r2SCAN on HSE06 geometries predicts that S on Si's site next to interstitial Cl in diamond cubic Si (Fd-3m) (charge 0, spin 1/2, about Cs symmetry, nucleus: Si with 1 Cl at 2.09 Å and 3 Si at 2.32 to 2.34 Å, 4.77 Å from the atom with the most spin) (remark: the isotropic part lacks core polarization) has an isotropic ²⁹Si hyperfine coupling a of -20.4 MHz and an axial ²⁹Si hyperfine coupling b (A∥ = a + 2b) of -7.10 MHz. DFT-r2SCAN predicts that an O atom (bonded to 2 In and 1 Zn; 2.41 Å from the defect) at an O vacancy holding two H (charge +2; as one H on metal and a hydroxyl; the missing O was bonded to 2 In, 1 Ga and 1 Zn; nearest metals Ga at 1.9 Å, Zn at 2.1 Å, In at 2.3 Å, In at 2.5 Å and Zn at 3.3 Å) in non-crystalline InGaZnO₄ formed by cooling at 3 kelvin per picosecond (remark: not checked against measurements; a learned potential made the glass; without the cell's charged background, about 0.2 eV higher per unit of positive charge; with the core hole its sign may differ) has an initial-state O 1s binding-energy shift (relative to its element's mean in the defect-free film) of 0.62 eV and an initial-state O 1s binding-energy shift (relative to the same atom without the defect) of 0.86 eV. ωB97M-V with measured sublimation enthalpies predicts that the reaction Ru(CH2CHCHCH2)(CO)3(g) + 11 N2O(g) → Ru(s) + 7 CO2(g) + 3 H2(g) + 11 N2(g) (remark: this method missed its lab check) has a reaction enthalpy at 298 K of -34.61 eV. LAK on r2SCAN geometries predicts that an O atom (bonded to 2 In, 1 Ga and 1 Zn at 1.87 to 2.34 Å) in In-Ga-Zn oxide (amorphous, 3:1:2 metal atomic ratio) (defect-free, melt-quenched sample 6) (remark: such values missed their lab check; a learned potential made the glass; the sign means little, as η is near 1) has a quadrupole coupling C_Q of ¹⁷O of 2.19 MHz.